With PBE0@PBE, we obtain for a two-dimensional crystal of ordered Bi2S1.5Se1.5 (space group Pm) (2 monolayers) a calculated smallest valence-to-conduction band gap at the same k-point of 2.319 eV. With optB88-vdW, we obtain for a two-dimensional crystal of ordered Hf0.5Zr0.5S2 (space group C2/m) (2 monolayers) an ionization potential (IP) of 6.70 eV. With LDA, we obtain for a two-dimensional crystal of Hg2 O4 Si1 (space group Fddd) (2 monolayers) a conduction band minimum below the vacuum level of 4.35 eV. With PBEsol, we obtain for PdPt2Ni12 (space group C2/m) a mean density of states in a window of roughly ±0.4 eV centred on EF of 1.560 states/eV per atom, a spin polarization near EF of -64.93 % and a highest spin moment of any atom of 0.717 Bohr magnetons. With PBE, we obtain for lead on the antimony site (PbSb) (5-fold site) in La1 Pd2 Sb2 (space group P4/nmm) (12.5% Pb-doped) a mean density of states in a window of roughly ±0.4 eV centred on EF of 0.454 states/eV per atom. With PBEsol, we obtain for Nb4AsP3 (space group C2) an enthalpy of formation of -1.01 eV per atom. With optB88-vdW, we obtain for the (010) surface of GST225 (Ge2Sb2Te5) (space group Cm) (12.0 Å thick film) an ionization potential (IP) of 4.53 eV. Calculations on the (11-20) surface of ordered Cd0.5Zn0.5Se (space group R3m) (4.1 Å thick film) with PBEsol yield a surface energy per unit area of 0.29 J m-2. Calculations on the (11-20) surface of Co1 Rh1 (space group P-6m2) (9.2 Å thick film) with PET-OMat-S (machine-learned potential) yield a surface energy per unit area of 2.36 J m-2. Calculations on the (11-20) surface of O1 S2 Ti2 (space group P-6m2) (8.4 Å thick film) with PBEsol yield a mean density of states in a window of roughly ±0.2 eV centred on EF of 0.367 states/eV per atom. With AM05, we obtain for a neutral Sr vacancy in SrMg2 (space group P63/mmc) (36-atom cell, Mg-rich) (remark: doubtful: it includes the strain energy of another functional's geometry) a formation energy E_f of 1.27 eV. Calculations on ordered Al0.625In0.125Ga0.25P0.75As0.25 (space group P1) with PBEsol yield an enthalpy of formation of -0.45 eV per atom.